First-principles data

[PBEsol] intermetallic MgIr3 (I4/mmm, No. 139), neutral V_Ir (site 1 of 2), 32 atoms per supercell: DOS near EF (about ±0.4 eV) = 0.774 states/eV per atom
[PET-OMAD-S (machine-learned potential)] GaSiTe4 (I-4), Al substituting for Ga, 1 in 8 (remark: doubtful: the cell isn't fully relaxed): substitutional energy = -0.22 eV